[DFT (PBEsol)] B2 TiCo (Pm-3m), (110) in-plane biaxial strain of +3%: net moment = 0.36 μB per atom